Simulation summary

Formula & Case & Functional & Remark & Shortest Al–N bond length [angstrom] & Longest Al-N bond distance [angstrom] & Interatomic distance of the Al-C bond (substrate to adsorbate) [angstrom] & Interatomic distance of the Al-Zn bond (substrate to adsorbate) [angstrom] \\
\hline
AlN(0001), with three F for every four top Al atoms & surface Al atom (bonded to 3 N, and to C and Zn of the adsorbate; 1.7 Å below the adsorbate-free surface's top heavy atom; one of 2 alike) beside intact adsorbed ZnEt2, coverage 1.00 per nm² & r²SCAN+rVV10 & the slab has an unscreened polarization field; at best metastable, as a reacted form is lower; a bond of the surface opens & 1.87 & 1.91 & 2.20 & 2.65 \\